{"formula": "trigonal Mg3Zn8Sn", "sg": "P3m1", "case": "neutral vacant Zn site (VZn) (site 2 of 4), supercell of 36 atoms", "xc": "vdW-DF2", "average DOS within approximately ±0.4 eV of the Fermi level [states/eV per atom]": 0.322}
{"formula": "tetragonal LaAu4Ga3", "sg": "P4/mmm", "xc": "r²SCAN+SOC", "average DOS within approximately ±0.4 eV of the Fermi level [states/eV per atom]": 0.410}
{"formula": "Ba4Ga2O", "sg": "P21/m", "case": "neutral Ga vacancy (6-fold site), 28-atom cell", "xc": "HISS", "average DOS within approximately ±0.4 eV of the Fermi level [states/eV per atom]": 0.585}
{"formula": "trigonal ScAgGa", "sg": "P31m", "xc": "BEEF-vdW", "average DOS within approximately ±0.4 eV of the Fermi level [states/eV per atom]": 0.635}
{"formula": "orthorhombic UVC2", "sg": "Pnma", "xc": "PBEsol+SOC", "remark": "doubtful: the average over energy may be far from the value at the Fermi level itself, and can even change the other way", "average DOS within approximately ±0.4 eV of the Fermi level [states/eV per atom]": 1.125}
{"formula": "CdSnGePAs", "sg": "P1", "case": "Te substituting for As, 1 in 7", "xc": "BLYP", "average DOS within approximately ±0.4 eV of the Fermi level [states/eV per atom]": 0.144}
{"formula": "Ca5Ir3O12", "sg": "P-62m", "case": "Se substituting for O (4-fold site), 1 in 24", "xc": "DFT (PBEsol)", "average DOS within approximately ±0.4 eV of the Fermi level [states/eV per atom]": 0.548}
{"formula": "tetragonal MnCu4ZnAl2", "sg": "P4/mmm", "case": "Hg-for-Al substitution (HgAl) (next to 8 Cu and 4 Mn), on 1 of 8 sublattice sites", "xc": "optPBE-vdW", "average DOS within approximately ±0.4 eV of the Fermi level [states/eV per atom]": 0.390, "spin polarization near the Fermi level [%]": -24.28, "total spin magnetic moment of the cell [Bohr magnetons]": 12.87, "maximum local spin moment [Bohr magnetons]": 3.205}
{"formula": "hexagonal TiTaAlC", "sg": "P-6m2", "case": "neutral Ta-on-Al antisite (TaAl) (next to 6 Al and 6 Ta), supercell of 32 atoms", "xc": "r2SCAN meta-GGA", "average DOS within approximately ±0.4 eV of the Fermi level [states/eV per atom]": 0.381}
{"formula": "Sc5Ge2Te2", "sg": "Cmce", "case": "neutral Sc vacancy (14-fold site), 36-atom cell", "xc": "HISS", "average DOS within approximately ±0.4 eV of the Fermi level [states/eV per atom]": 0.551}
{"formula": "orthorhombic Ba2CuO3", "sg": "Immm", "case": "Al-for-Cu substitution (AlCu), on 1 of 5 sublattice sites", "xc": "r²SCAN+D4", "remark": "doubtful: the average over energy may be far from the value at the Fermi level itself, and can even change the other way", "average DOS within approximately ±0.4 eV of the Fermi level [states/eV per atom]": 0.111}
{"formula": "hexagonal Ba3ZrRu2O9", "sg": "P6_3/mmc", "xc": "PBEsol+U", "average DOS within approximately ±0.4 eV of the Fermi level [states/eV per atom]": 0.482}
{"formula": "La8Ge3AsTe4", "sg": "R-3m", "case": "Cl substituting for Te (site 2 of 2), 1 in 8", "xc": "r2SCAN meta-GGA", "average DOS within approximately ±0.4 eV of the Fermi level [states/eV per atom]": 0.282}
{"formula": "monoclinic ordered Mg0.5Zn0.5La2Ag", "sg": "C2/m", "xc": "r²SCAN+D4", "average DOS within approximately ±0.4 eV of the Fermi level [states/eV per atom]": 1.012}
{"formula": "orthorhombic La2Au4ZnGa3", "sg": "C222", "xc": "r²SCAN+SOC", "average DOS within approximately ±0.4 eV of the Fermi level [states/eV per atom]": 0.518}
{"formula": "rhombohedral Ni3InSnS2", "sg": "R-3m", "xc": "HSE06 hybrid DFT", "average DOS within approximately ±0.4 eV of the Fermi level [states/eV per atom]": 0.277}
{"formula": "tetragonal BaCaCuBiO5", "sg": "P4mm", "xc": "optB88-vdW", "remark": "doubtful", "average DOS within approximately ±0.4 eV of the Fermi level [states/eV per atom]": 0.195}
{"formula": "RhIn2", "sg": "P4/mmm", "case": "Co substituting for Rh, 1 in 8", "xc": "HSE06 hybrid DFT", "average DOS within approximately ±0.4 eV of the Fermi level [states/eV per atom]": 0.390}
{"formula": "monoclinic Cu2GeTe3", "sg": "Cc", "case": "neutral vacant Te site (VTe) (site 3 of 3), supercell of 36 atoms", "xc": "r²SCAN+SOC", "average DOS within approximately ±0.4 eV of the Fermi level [states/eV per atom]": 0.182}
{"formula": "Pd2CuSn", "sg": "Pmmm", "xc": "HSE06 hybrid DFT", "average DOS within approximately ±0.4 eV of the Fermi level [states/eV per atom]": 0.379}
{"formula": "orthorhombic CaFe2Al3", "sg": "Cmcm", "case": "neutral vacant Al site (VAl) (8-fold site), supercell of 24 atoms", "xc": "SOGGA", "average DOS within approximately ±0.4 eV of the Fermi level [states/eV per atom]": 0.743, "spin polarization near the Fermi level [%]": -28.35, "total spin magnetic moment of the cell [Bohr magnetons]": 11.11, "maximum local spin moment [Bohr magnetons]": 1.653}
{"formula": "tetragonal Mg4Ag5Bi", "sg": "P4/mmm", "case": "Mn-for-Bi substitution (MnBi), on 1 of 4 sublattice sites", "xc": "DFT (PBEsol)", "remark": "doubtful", "average DOS within approximately ±0.4 eV of the Fermi level [states/eV per atom]": 0.282}
{"formula": "monoclinic Y4SnTe4", "sg": "C2/m", "case": "Cd-for-Y substitution (CdY) (next to 1 Sn and 5 Te), 8.33% Cd-doped", "xc": "DFT-LDA", "average DOS within approximately ±0.4 eV of the Fermi level [states/eV per atom]": 0.222}
{"formula": "rhombohedral Mg5Zn", "sg": "R32", "case": "neutral vacant Zn site (VZn), supercell of 48 atoms", "xc": "HSE03", "remark": "doubtful", "average DOS within approximately ±0.4 eV of the Fermi level [states/eV per atom]": 0.305}